PbYb2Se4 (Pnma) by r²SCAN+rVV10 → states at the Fermi level per eV per atom of its element (Pb 6s) 0.024, states at the Fermi level per eV per atom of its element (Pb 6p) 0.030, states at the Fermi level per eV per atom of its element (Yb 5d) 0.044, states at the Fermi level per eV per atom of its element (Yb 4f) 1.67, states at the Fermi level per eV per atom of its element (Se 4p) 0.34